Relaxed structures from a DFT study of the reaction Rh(acac)(cod)* → Rh(cod)* + acac* on Rh(111) precovered with 7.6 O per nm²

They can include metastable forms and reference structures, such as a clean host or a free molecule. Learned potentials proposed many of the starting structures, and made any amorphous part.

A slab (O12Rh100), relaxed in rev-vdW-DF2 with the first 50 atoms held:
112
Lattice="13.4753 0 0 -6.7377 11.67 0 0 0 27.5" pbc="T T F"
Rh 0 1.556 6
Rh 2.695 1.556 6
Rh 5.39 1.556 6
Rh 8.085 1.556 6
Rh 10.78 1.556 6
Rh -1.347 3.89 6
Rh 1.348 3.89 6
Rh 4.043 3.89 6
Rh 6.738 3.89 6
Rh 9.433 3.89 6
Rh -2.695 6.224 6
Rh 0 6.224 6
Rh 2.695 6.224 6
Rh 5.39 6.224 6
Rh 8.085 6.224 6
Rh -4.043 8.558 6
Rh -1.347 8.558 6
Rh 1.348 8.558 6
Rh 4.043 8.558 6
Rh 6.738 8.558 6
Rh -5.39 10.892 6
Rh -2.695 10.892 6
Rh 0 10.892 6
Rh 2.695 10.892 6
Rh 5.39 10.892 6
Rh 1.348 0.778 8.2
Rh 4.043 0.778 8.2
Rh 6.738 0.778 8.2
Rh 9.433 0.778 8.2
Rh 12.128 0.778 8.2
Rh 0 3.112 8.2
Rh 2.695 3.112 8.2
Rh 5.39 3.112 8.2
Rh 8.085 3.112 8.2
Rh 10.78 3.112 8.2
Rh -1.347 5.446 8.2
Rh 1.348 5.446 8.2
Rh 4.043 5.446 8.2
Rh 6.738 5.446 8.2
Rh 9.433 5.446 8.2
Rh -2.695 7.78 8.2
Rh 0 7.78 8.2
Rh 2.695 7.78 8.2
Rh 5.39 7.78 8.2
Rh 8.085 7.78 8.2
Rh -4.043 10.114 8.2
Rh -1.347 10.114 8.2
Rh 1.348 10.114 8.2
Rh 4.043 10.114 8.2
Rh 6.738 10.114 8.2
Rh 2.697 0.002 10.336
Rh 8.08 0 10.34
Rh 10.785 0.005 10.336
Rh 9.435 2.348 10.349
Rh 6.742 6.997 10.325
Rh 0.014 0.01 10.38
Rh 5.383 0.006 10.405
Rh -1.332 2.346 10.379
Rh 1.36 2.338 10.377
Rh 4.032 2.336 10.382
Rh 6.722 2.33 10.369
Rh -2.691 4.676 10.39
Rh 0.013 4.675 10.364
Rh 2.692 4.664 10.382
Rh 5.392 4.675 10.373
Rh 8.078 4.669 10.353
Rh -1.343 7.01 10.353
Rh 1.337 7.002 10.377
Rh 4.026 6.992 10.386
Rh 9.424 7 10.4
Rh -5.383 9.333 10.388
Rh -2.694 9.347 10.367
Rh -0.016 9.331 10.352
Rh 2.682 9.323 10.364
Rh 5.395 9.331 10.351
Rh 8.135 1.5 12.507
Rh 10.742 1.543 12.513
Rh 9.437 3.858 12.549
Rh 4.036 8.607 12.512
Rh 2.735 10.926 12.512
Rh 5.341 10.879 12.507
Rh -0.071 1.531 12.644
Rh 4.1 3.922 12.639
Rh 6.785 3.871 12.636
Rh -2.68 6.233 12.634
Rh 5.386 6.282 12.575
Rh -4.051 8.525 12.613
Rh 6.704 8.579 12.567
Rh 0.048 10.938 12.551
Rh 2.698 1.536 12.696
Rh 5.463 1.574 12.671
Rh -1.374 3.86 12.658
Rh 1.399 3.85 12.68
Rh 0.016 6.229 12.678
Rh 2.738 6.25 12.669
Rh 8.077 6.218 12.695
Rh -1.318 8.616 12.697
Rh 1.393 8.621 12.672
Rh -5.478 10.857 12.659
Rh -2.692 10.886 12.666
O -4.106 10.062 13.84
O 1.257 0.746 13.861
O 4.12 0.763 13.863
O -0.023 3.088 13.869
O 5.445 3.154 13.9
O 8.203 4.589 13.876
O 2.754 4.659 13.886
O -1.369 5.424 13.87
O 1.393 7.052 13.865
O 6.645 7.102 13.854
O -2.707 7.78 13.864
O 0.042 9.51 13.872
